HSEsol gives the (010) surface of AlNbO4 (Pnc2) (9.2 Å film) an electron affinity of 4.15 eV.

HSE06@PBE predicts that the (010) surface plane of Ga<sub>2</sub>InP<sub>2</sub>As (#44) (18.0 Å thick) has an electron affinity of 4.19 eV.

HSE06+D3(BJ) predicts that the (110) surface plane of rock-salt CsCl (#225) (7.5 Å thick) has an electron affinity of 1.23 eV.

PBE gives the (10-10) surface plane of 2H delafossite GaCuO<sub>2</sub> (7.9 Å thick) an electron affinity of 4.51 eV.

PBEsol predicts that the (010) surface plane of ordered In<sub>0.75</sub>Ga<sub>0.25</sub>P<sub>0.5</sub>As<sub>0.5</sub> (#8) (10.4 Å thick) has an electron affinity of 4.18 eV.

PBE+D3(BJ) predicts that a 2D form of ordered Sb<sub>2</sub>S<sub>1.5</sub>Te<sub>1.5</sub> (#8) (layer count 1) (remark: doubtful) has an electron affinity of 4.87 eV.

r2SCAN predicts that a 2D form of ordered GeSb<sub>2</sub>Se<sub>1.5</sub>Te<sub>2.5</sub> (#8) (2L) (remark: doubtful) has an electron affinity of 5.82 eV.

HSE06 gives a 2D form of Mo<sub>3</sub>SeS<sub>5</sub> (remark: doubtful) an electron affinity of 4.25 eV.

PW91 predicts that the (111) surface of K2S (Fm-3m) (4.3 Å film) has an electron affinity of 1.39 eV.

HSE06@PBE gives a 2D form of ordered W<sub>0.5</sub>Mo<sub>0.5</sub>Se<sub>1.5</sub>Te<sub>0.5</sub> (#31) (layer count 1) (remark: doubtful) an electron affinity of 3.54 eV.

LDA predicts that a 2D form of beta-GaS (#194) (3L) has an electron affinity of 4.23 eV.

PBE+D3(BJ) predicts that a 2D form of MnBi<sub>2</sub>Se<sub>2</sub>Te<sub>2</sub> (#166) (layer count 1) has an electron affinity of 4.55 eV.

rev-vdW-DF2 predicts that a 2D form of CrCl<sub>3</sub> (#153) (layer count 1) has an electron affinity of 4.99 eV.

PBE gives the (110) surface plane of SrC<sub>2</sub>-I (5.8 Å thick) an electron affinity of 2.64 eV.

r2SCAN+D3(BJ) gives a sheet of Al8Te2Se3S3 (Cm) (1 layer) (remark: doubtful) an electron affinity of 3.75 eV.

HSE03 predicts that a (11-20) surface slab of ordered In<sub>0.5</sub>Al<sub>0.5</sub>P (around 8 Å thick, {110} surface in the parent cubic setting, substitutional N on the outermost P sites) has an electron affinity of 4.08 eV.

LDA predicts that a 2D form of 4H-GaSe (3L) has an electron affinity of 4.51 eV. Experiment gives GaSe (phase not stated) an electron affinity of 3.35 eV.

PBE predicts that the (11-20) surface of SnGeSTe (R3m) (6.2 Å film) has an electron affinity of 4.05 eV.

PBEsol gives the (11-20) surface plane of ordered Ge<sub>0.25</sub>Si<sub>0.75</sub> (#160) (hydrogen-terminated film, 7.8 Å thick) an electron affinity of 3.55 eV.

r2SCAN gives the (100) surface plane of ordered CdS<sub>0.4</sub>Se<sub>0.4</sub>Te<sub>0.2</sub> (#44) (4.3 Å thick) an electron affinity of 3.56 eV.

PBE predicts that the (11-20) surface plane of In<sub>2</sub>GaAs<sub>3</sub> (#156) (8.4 Å thick) has an electron affinity of 3.94 eV.

LDA predicts that a 2D form of CuI (#129) (2L) has an electron affinity of 2.63 eV. In the lab, CuI (F-43m) shows an electron affinity of 3 eV.

r2SCAN predicts that the (110) surface plane of HfMoN<sub>2</sub>O<sub>2</sub> (#12) (11.2 Å thick) has an electron affinity of 4.46 eV.

PBE+D3(BJ) gives a 2D form of Janus SnSSe (layer count 1) (remark: doubtful) an electron affinity of 5.03 eV.

HSE06@PBE predicts that the (010) surface plane of ordered Sn<sub>0.5</sub>Ge<sub>0.5</sub>O<sub>2</sub> (#65) (9.8 Å thick) has an electron affinity of 6.06 eV.

PBE predicts that the (110) surface plane of SiO<sub>2</sub> (#82) (18.8 Å thick) has an electron affinity of 4.33 eV. In the lab, SiO2 (amorphous) shows an electron affinity of 0.9 eV (298 K).

PBE predicts that the (010) surface plane of ordered Mg<sub>0.5</sub>Zn<sub>0.5</sub>O (#8) (6.6 Å thick) has an electron affinity of 3.63 eV.

PW91 gives the (010) surface plane of ordered AlP<sub>0.75</sub>As<sub>0.25</sub> (#8) (5.9 Å thick) an electron affinity of 4.99 eV.

HSE06 gives the (11-20) surface plane of Pb<sub>3</sub>Sn<sub>2</sub>SSe<sub>4</sub> (#160) (6.4 Å thick) an electron affinity of 3.76 eV.

PBEsol+D3(BJ) gives the (11-20) surface plane of CuPt-ordered InAs<sub>0.5</sub>Sb<sub>0.5</sub> (#160) (8.9 Å thick) an electron affinity of 4.05 eV.

PBEsol gives a (11-20) surface slab of ordered Hg<sub>0.5</sub>Cd<sub>0.5</sub>Se (thickness ≈ 9 Å, S substituted for the outermost Se) an electron affinity of 4.67 eV.

PBE+D3(BJ) predicts that a sheet of Sb4AsTe4Br (Cm) (1 layer) (remark: doubtful) has an electron affinity of 4.51 eV.